Computed values

Calculations on MoO<sub>2</sub>Br(ads) on the mixed Mo–Si termination of tetragonal MoSi<sub>2</sub>(110) with rev-vdW-DF2 yield a minimum adsorbate–surface Mo–Si distance of 2.39 Å, a minimum Mo-Mo bond length between adsorbate and surface of 2.94 Å, a minimum adsorbate–surface Br–Mo distance of 2.93 Å, a minimum adsorbate–surface O–Mo distance of 2.11 Å, a Mo-Br bond length of the adsorbed species of 2.63 Å and a Mo-O bond length of the adsorbed species of 1.84 Å.

Calculations on MoO<sub>2</sub>Br<sub>2</sub> adsorbed on Si-terminated Mo<sub>3</sub>Si(110) with 17.7 × 10¹⁴ atoms/cm² of predeposited Si (1.35 nm² of surface per periodic cell) with rev-vdW-DF2 (remark: the surface itself rearranges; an adsorbed state may be short-lived; the search may have missed a lower arrangement of the layer) yield a minimum adsorbate–surface Mo–Si distance of 2.41 Å, a minimum adsorbate–surface Br–Si distance of 2.81 Å, a minimum adsorbate–surface O–Si distance of 1.64 Å, a maximum Mo–Br bond distance in the adsorbate of 2.63 Å and a Mo-O bond length of the adsorbed species of 2.00 Å.